Simulation summary

Within r2SCAN+rVV10, cyclohexene adsorbed on α-cristobalite SiO2(101) with 4.9 single silanols per nm² (coverage 0.61 per nm², intact) (remark: this method missed its lab check) is found to have an adsorption energy (negative if bound) of -0.61 eV.